First-principles data

r2SCAN+rVV10 gives Cs2AuNbS4 (Fddd) a band centre from the valence band top (filled shells, S 3p) of -2.53 eV.